Formula & Symmetry & Case & Theory & Remark & As–P distance to the 4 nearest P neighbors [Å] & As–P stretching force constant for the 4 nearest P neighbors [eV/Å²] \\
\hline
zinc-blende BP & F-43m & As on B's site, neutral & DFT-PBEsol & rough, as its electronic state depends on the k-points & 2.28 & 9.9 \\